a-SiO$_{2}$ (1 OH per 6 Si, Si$_{36}$O$_{75}$H$_{6}$ supercell), reaction Si-O + H2O → Si-OH + H-O of one molecule with one Si-O bond, lowest value found among bonds of this type
functional: rev-vdW-DF2 on r2SCAN+rVV10 geometries
remark: barely checked against measurements; the glass is a bond-switching model; probably about 0.2 eV too low, to judge by coupled cluster on molecules
energy of the activated complex relative to the free gas and the bare glass: 0.40 eV

bare Co(0001), reaction MoCp2H2 → C10H11Mo* + H* (by C-H scission; MoCp2H2 = bis(cyclopentadienyl)dihydridomolybdenum), 0.84 nm² cell
functional: rev-vdW-DF2//r2SCAN+rVV10
remark: r2SCAN+rVV10 missed its lab check on barriers; a higher saddle may lie on the way
saddle-point energy relative to the isolated reactants: -1.63 eV

hydroxylated m-ZrO$_{2}$($\bar{1}$11) with 4.5 bridging OH/nm², reaction [C5H13O2Si]* + Ru(EtCp)2 → EtCp* + [C5H13O2Si]Ru(EtCp)* (Ru(EtCp)2 = bis(ethylcyclopentadienyl)ruthenium) at a full inhibitor layer of trimethoxy(propyl)silane (bound by Si(nPr)(OMe)3 + H* → SiC5H13O2* + CH4O; 2.3 per nm²), A = 1.33 nm² per cell
functional: HSE06-D3(BJ)//r2SCAN+rVV10
remark: not checked against measurements; from a constrained structure, not a true saddle; its electronic state is in doubt
saddle-point energy relative to the isolated reactants: 4.76 eV
activation barrier from the adsorbed state: 5.54 eV

a-SiO$_{2}$ (4.1 OH/nm²), reaction O-H* + HfCl4 → O-HfCl3* + HCl at a full inhibitor layer of butylphosphonic acid (bound by BuPO3H2 + OH* → PC4H10O3* + H2O; 3.4 per nm²), less one molecule per cell,, A = 1.45 nm² per cell
functional: optB88-vdW//r2SCAN+rVV10
remark: not checked against measurements; one patch of a glass that a learned potential made; the slab has a lower form
saddle-point energy relative to the isolated reactants: -1.16 eV
activation barrier from the adsorbed state: 1.32 eV
transition-state destabilization by the inhibitor (positive if raised), inhibited minus uninhibited surface at their respective best sites: -0.47 eV
reaction energy from the separated reactants to the adsorbed products: -1.20 eV
reaction energy from the separated reactants to the separated products: -1.07 eV

amorphous MoO$_{3}$ with an OH density of 4.1 nm⁻², as a model of native Mo oxide, reaction O-H* + HfCp(OMe)3 → O-Hf(C5H5)(OMe)2* + MeOH (HfCp(OMe)3 = (cyclopentadienyl)trimethoxohafnium), A = 1.46 nm² per cell
functional: rev-vdW-DF2//r2SCAN+rVV10
remark: r2SCAN+rVV10 missed its lab check on barriers; from a constrained structure, not a true saddle; one patch of a glass that a learned potential made
saddle-point energy relative to the isolated reactants: -0.84 eV

bare (110) face of molybdenum, reaction SiH2(NEt2)2 → SiH(NEt2)2* + H* (SiH2(NEt2)2 = bis(diethylamino)silane) at a full inhibitor layer of (dimethylamino)trimethylsilane (bound by SiMe3(NMe2) → SiC5H14N* + ½ H2; 2.0 per nm²), A = 1.54 nm² per cell
functional: rev-vdW-DF2//r2SCAN+rVV10
remark: not checked against measurements; the inhibitors move aside, over an unknown barrier; the top may be a constrained point on the way into the layer
saddle-point energy relative to the isolated reactants: 0.21 eV

a-Al$_{2}$O$_{3}$ (7.2 OH/nm²), reaction O-H* + MoO2Cl2 → O-MoO2Cl* + HCl at a full inhibitor layer of hexafluoroacetylacetone (enol) (bound by Hhfac + OH* → C5HO2F6* + H2O; 2.7 per nm²), less one molecule per cell,, A = 1.11 nm² per cell
functional: HSE06-D3(BJ)//r2SCAN+rVV10
remark: not checked against measurements; one patch of a glass that a learned potential made; the slab has a lower form
saddle-point energy relative to the isolated reactants: 0.05 eV
activation barrier from the adsorbed state: 0.66 eV
reaction energy from the separated reactants to the adsorbed products: -0.18 eV
reaction energy from the separated reactants to the separated products: -0.09 eV

amorphous Si$_{3}$N$_{4}$ surface with 4.3 NH$_{2}$ nm⁻² and 4.3 NH nm⁻², reaction N-H* + Ru(tmm)(CO)3 → N-Ru(CO)3(tmm·H)* (Ru(tmm)(CO)3 = tricarbonyl(trimethylenemethane)ruthenium) at a full inhibitor layer of HCOOH (bound by HCOOH + NH2* → CHO2* + NH3; 4.3 per nm²), A = 1.16 nm² per cell
functional: optB88-vdW//r2SCAN+rVV10
remark: not checked against measurements; from a constrained structure, not a true saddle; its edge-sharing tetrahedra may be unusually reactive; one patch of a glass that a learned potential made; the slab has a lower form; the true top may be higher
saddle-point energy relative to the isolated reactants: 0.60 eV
activation barrier from the adsorbed state: 1.40 eV
transition-state destabilization by the inhibitor (positive if raised), inhibited minus uninhibited surface at their respective best sites: 0.47 eV

pristine TiN(100), reaction Mo(C6H6)2 → C12H11Mo* + H* (by C-H scission, on the surface's metal atoms) at a full inhibitor layer of aniline (bound by aniline → C6H6N* + ½ H2; 4.5 per nm²), A = 1.78 nm² per cell
functional: r2SCAN+rVV10
remark: not checked against measurements; a spectator ligand has slipped on or left its metal; a structure isn't fully relaxed
saddle-point energy relative to the isolated reactants: 3.58 eV
transition-state destabilization by the inhibitor (positive if raised), inhibited minus uninhibited surface at their respective best sites: 3.26 eV

H-containing amorphous SiOCN (11 at.% H, simulated as Si$_{40}$O$_{40}$N$_{18}$C$_{10}$H$_{14}$), reaction Si-O + H2O → Si-OH + H-O of one molecule with one Si-O bond, at one Si–O–Si linkage of 133°, 1.68 Å breaking bond selected for a low-energy saddle point, target Si bonded to 2 O and 2 C, leaving O to 2 Si
functional: rev-vdW-DF2 on r2SCAN+rVV10 geometries
remark: barely checked against measurements; the glass is a bond-switching model; probably about 0.2 eV too low, to judge by coupled cluster on molecules; the attacked bond doesn't fully break
energy of the activated complex relative to the free gas and the bare glass: 0.47 eV
transition-state energy above the molecule's lowest state beside the bond: 0.65 eV

a-HfO$_{2}$ (6.7 OH/nm²), reaction O-[C6H11]* + MoCl5 → O-MoCl4* + [C6H11]Cl at a full inhibitor layer of 3-hexyne (bound by hexyne + H* → C6H11*; 2.5 per nm²), less one molecule per cell,, A = 1.19 nm² per cell
functional: optB88-vdW//r2SCAN+rVV10
remark: not checked against measurements; one patch of a glass that a learned potential made
saddle-point energy relative to the isolated reactants: 0.04 eV
activation barrier from the adsorbed state: 1.53 eV
reaction energy from the separated reactants to the adsorbed products: -1.48 eV
reaction energy from the separated reactants to the separated products: -0.85 eV

a-InGaZnO$_{4}$ (6.9 OH/nm²), reaction [C4H9S]* + HfCl4 → Cl* + [C4H9S]HfCl3 at a full inhibitor layer of butanethiol (bound by BuSH + OH* → C4H9S* + H2O; 5.2 per nm²), A = 1.16 nm² per cell
functional: optB88-vdW//r2SCAN+rVV10
remark: not checked against measurements; from a constrained structure, not a true saddle; one patch of a glass that a learned potential made; the slab has a lower form
saddle-point energy relative to the isolated reactants: -0.29 eV
activation barrier from the adsorbed state: 0.22 eV

bare (111) face of copper, reaction [CH3S]* + Ru(EtCp)2 → EtCp* + [CH3S]Ru(EtCp)* (Ru(EtCp)2 = bis(ethylcyclopentadienyl)ruthenium) at a full inhibitor layer of methanethiol (bound by MeSH → CH3S* + ½ H2; 6.1 per nm²), A = 1.48 nm² per cell
functional: rev-vdW-DF2//r2SCAN+rVV10
remark: not checked against measurements; a lower path may exist; from a constrained structure, not a true saddle
saddle-point energy relative to the isolated reactants: 1.40 eV
activation barrier from the adsorbed state: 2.10 eV

Si(100)-(2×1) with two H per dimer, one on each dimer atom, reaction Si-H* + Ru(cymene)(chd) → Si-Ru(chd)(cymene·H)* (Ru(cymene)(chd) = (1,3-cyclohexadiene)(p-cymene)ruthenium), A = 1.18 nm² per cell
functional: HSE06-D3(BJ)//r2SCAN+rVV10
remark: r2SCAN+rVV10 missed its lab check on barriers; a higher saddle may lie on the way; a lower path may exist
saddle-point energy relative to the isolated reactants: 0.18 eV

BSG (Si$_{30}$B$_{8}$O$_{72}$, B:Si = 4:15), reaction B-O + NH3 → B-NH2 + H-O of one molecule with one B-O bond, at a single typical bond 1.36 Å long, where the attacked boron has 3 B–O bonds and the leaving oxygen has 1 O–B and 1 O–Si bonds 145° apart
functional: PBE0-D3(BJ) on r2SCAN+rVV10 geometries
remark: barely checked against measurements; the glass is a bond-switching model; probably about 0.2 eV too low, to judge by coupled cluster on molecules
energy of the activated complex relative to the free gas and the bare glass: 0.80 eV

Cl-covered Si(001)-2×1, reaction SiH2(g) + Cl* → SiH2Cl* (insertion in a surface bond) at a surface Ge atom next to Si, A = 2.36 nm² per surface cell
functional: HSE06-D3(BJ)//r2SCAN+rVV10
remark: not checked against measurements; a higher saddle may lie on the way; a lower path may exist; a structure isn't fully relaxed
energy of the transition state above the separated reactants: -0.86 eV

OSG network (SiCOH) of composition Si$_{30}$C$_{10}$O$_{55}$H$_{30}$ with a third as many CH3 groups as silicon atoms, reaction Si-O + NH3 → Si-NH2 + H-O of one molecule with one Si-O bond, for one representative 1.6 Å Si–O bond, attacked Si coordinated by 4 O, leaving O by 2 Si, Si–O–Si angle 153°
functional: r2SCAN+rVV10
remark: barely checked against measurements; the glass is a bond-switching model; probably about 0.2 eV too low, to judge by coupled cluster on molecules
energy of the activated complex relative to the free gas and the bare glass: 1.74 eV
transition-state energy above the molecule's lowest state beside the bond: 0.55 eV

Cu2O(100) with 5.6 bridging OH per nm² (a model of copper's native oxide), reaction [C2H3O2]* + Ru(tmm)(CO)3 → [C2H3O2]Ru(tmm)(CO)2* + CO (Ru(tmm)(CO)3 = tricarbonyl(trimethylenemethane)ruthenium) at a full inhibitor layer of acetic acid (bound by AcOH + OH* → C2H3O2* + H2O; 5.6 per nm²), less one molecule per cell,, 1.43 nm² cell
functional: rev-vdW-DF2//r2SCAN+rVV10
remark: not checked against measurements; an unconfirmed saddle
saddle-point energy relative to the isolated reactants: 1.53 eV
activation barrier from the adsorbed state: 2.09 eV

pristine NiAl(110), reaction MoO2Cl2 → MoOCl2* + O*, A = 0.92 nm² per cell
functional: r2SCAN+rVV10
remark: this method missed its lab check on barriers; other bonds change too
saddle-point energy relative to the isolated reactants: -2.08 eV

bare (110) face of tungsten, reaction MoCl5 → MoCl4* + Cl* at a full inhibitor layer of aniline (bound by aniline → C6H6N* + ½ H2; 2.0 per nm²), less one molecule per cell,, A = 1.48 nm² per cell
functional: r2SCAN+rVV10
remark: not checked against measurements
saddle-point energy relative to the isolated reactants: -7.03 eV
activation barrier from the adsorbed state: 0.18 eV
transition-state destabilization by the inhibitor (positive if raised), inhibited minus uninhibited surface at their respective best sites: -0.27 eV
reaction energy from the separated reactants to the adsorbed products: -7.34 eV

bare Ru(0001), reaction Hf(NMe2)4 → C8H23HfN4* + H* (by C-H scission; Hf(NMe2)4 = tetrakis(dimethylamido)hafnium) at a full inhibitor layer of butanal (bound by butanal → C4H7O* + ½ H2; 3.8 per nm²), less one molecule per cell,, 1.57 nm² cell
functional: optB88-vdW//r2SCAN+rVV10
remark: not checked against measurements
saddle-point energy relative to the isolated reactants: -0.40 eV
activation barrier from the adsorbed state: 0.48 eV
transition-state destabilization by the inhibitor (positive if raised), inhibited minus uninhibited surface at their respective best sites: 2.33 eV
reaction energy from the separated reactants to the adsorbed products: -0.94 eV

non-crystalline CaMgSi$_{2}$O$_{6}$, reaction Mg-O + H2O → Mg-OH + H-O of one molecule with one Mg-O bond, at one 1.91 Å bond picked as typical, with the attacked Mg bonded to 4 O, and the leaving O to 1 Si, 1 Mg and 1 Ca at angles of 98° and 142° to the bond
functional: r2SCAN on r2SCAN+rVV10 geometries
remark: barely checked against measurements; a learned potential made the glass; other bonds change too; probably about 0.2 eV too low, to judge by coupled cluster on molecules; the search is unsure in glasses with a metal; the attacked bond doesn't fully break
energy of the activated complex relative to the free gas and the bare glass: 1.30 eV

bare C54 TiSi$_{2}$(001) surface, reaction HfCl4 → HfCl4* (between the inhibitors) at a full inhibitor layer of bis(dimethylamino)dimethylsilane (bound by SiMe2(NMe2)2 → SiC4H12N* + C2H6N*; 1.3 per nm²), A = 1.57 nm² per cell
functional: optB88-vdW//r2SCAN+rVV10
remark: not checked against measurements; the slab has a lower form; the top may be a constrained point on the way into the layer
saddle-point energy relative to the isolated reactants: -0.33 eV
activation barrier from the adsorbed state: 0.15 eV

hydrogenated amorphous silicon-carbon alloy (a-SiC:H) with 42 at.% H (model composition Si$_{40}$C$_{44}$H$_{60}$), reaction Si-Si + NH3 → Si-NH2 + H-Si of one molecule with one Si-Si bond, at one 2.39 Å bond picked for a low transition state, with the attacked Si bonded to 2 C and 2 Si, and the leaving Si to 1 H, 2 C and 1 Si at angles of 98°, 116° and 116° to the bond
functional: rev-vdW-DF2 on r2SCAN+rVV10 geometries
remark: barely checked against measurements; the glass is a bond-switching model; probably about 0.2 eV too low, to judge by coupled cluster on molecules
energy of the activated complex relative to the free gas and the bare glass: 1.38 eV
transition-state energy above the molecule's lowest state beside the bond: 1.26 eV

OH-terminated disordered RuO$_{2}$ layer on Ru(0001) at 3.8 OH/nm², modelling native ruthenium oxide, reaction pyridine → C5H5N* (in which its C bonds to the surface's O), A = 1.57 nm² per cell
functional: RPBE//r2SCAN+rVV10
remark: r2SCAN+rVV10 missed its lab check on barriers; a higher saddle may lie on the way; its electronic state is in doubt; one patch of a glass that a learned potential made
saddle-point energy relative to the isolated reactants: 1.62 eV

hydrogenated amorphous silicon carbonitride (SiCN:H) with 39% H (modelled as Si36N22C28H54), reaction Si-CH3 + HF → Si-F + CH4 of one molecule with one Si-CH3 bond, at one 1.86 Å bond picked for a low transition state, with the attacked Si bonded to 2 N and 2 C, and the leaving C to 3 H and 1 Si at angles of 110°, 111° and 112° to the bond
functional: r2SCAN+rVV10
remark: barely checked against measurements; the glass is a bond-switching model; probably about 0.2 eV too low, to judge by coupled cluster on molecules
energy of the activated complex relative to the free gas and the bare glass: 1.07 eV
transition-state energy above the molecule's lowest state beside the bond: 1.40 eV

AlN(0001), with NH2 on three in four of the top Al atoms and NH3 on the rest, carrying the product of N-H* + RuO4 → N-RuO3(OH)*, reaction RuO3(OH)* + H2 → RuHO2(OH)2*, A = 1.00 nm² per cell
functional: HSE06-D3(BJ)//r2SCAN+rVV10
remark: not checked against measurements; the polar slab has an unscreened field; the reference surface relaxed to a lower form; the surface rearranged as it relaxed
saddle-point energy relative to the isolated reactants: 2.06 eV
greatest barrier out of a local minimum on the reaction path: 2.14 eV

non-crystalline HfSiO$_{4}$, reaction Si-O + H2O → Si-OH + H-O of one molecule with one Si-O bond, one site picked for a low-lying product, d(Si–O) = 1.68 Å, ∠Si–O–Si = 130°, attacked Si bound to 4 O, leaving O to 2 Si
functional: r2SCAN on r2SCAN+rVV10 geometries
remark: barely checked against measurements; a learned potential made the glass; other bonds change too; probably about 0.2 eV too low, to judge by coupled cluster on molecules; the search is unsure in glasses with a metal
energy of the activated complex relative to the free gas and the bare glass: 2.12 eV

amorphous SiO_x (x = 1.75) in a supercell of composition Si$_{40}$O$_{70}$, reaction Si-Si + HF → Si-F + H-Si of one molecule with one Si-Si bond, reaction at one typical bond 2.38 Å long, with 3 O and 1 Si around the attacked silicon and 3 O and 1 Si around the outgoing one, whose remaining bonds lie 109°, 110° and 117° from the reacting bond
functional: r2SCAN+rVV10
remark: barely checked against measurements; the glass is a bond-switching model; other bonds change too; probably about 0.2 eV too low, to judge by coupled cluster on molecules
energy of the activated complex relative to the free gas and the bare glass: 1.45 eV
transition-state energy above the molecule's lowest state beside the bond: 1.83 eV

amorphous TiO2 with 4.1 OH per nm², reaction [C5H7O2]* + Ru(tmm)(CO)3 → [C5H7O2]Ru(tmm)(CO)2* + CO (Ru(tmm)(CO)3 = tricarbonyl(trimethylenemethane)ruthenium) at a full inhibitor layer of acetylacetone (enol) (bound by Hacac + OH* → C5H7O2* + H2O; 2.0 per nm²), 1.46 nm² cell
functional: ωB97M-V//r2SCAN+rVV10
remark: not checked against measurements; one patch of a glass that a learned potential made
saddle-point energy relative to the isolated reactants: 0.80 eV
activation barrier from the adsorbed state: 1.68 eV
reaction energy from the separated reactants to the adsorbed products: 0.61 eV
reaction energy from the separated reactants to the separated products: 0.83 eV

fluorosilicate glass (SiOF) with 7% F (modelled as Si36F8O68), reaction Si-F + HCl → Si-Cl + HF of one molecule with one Si-F bond, at one 1.58 Å bond picked as typical, with the attacked Si bonded to F at 1.58, O at 1.60, O at 1.60 and O at 1.62 Å, and the leaving F to 1 Si
functional: r2SCAN+rVV10
remark: barely checked against measurements; the glass is a bond-switching model; probably about 0.2 eV too low, to judge by coupled cluster on molecules
energy of the activated complex relative to the free gas and the bare glass: 1.57 eV
transition-state energy above the molecule's lowest state beside the bond: 2.01 eV